DFT results

Formula, Symmetry, Functional, Hole mass (at 11° from [101]) [m_e], Hole mass (at 28° from [10−1]) [m_e]
C12H18MoS6, P-1, r²SCAN+rVV10, 11, 15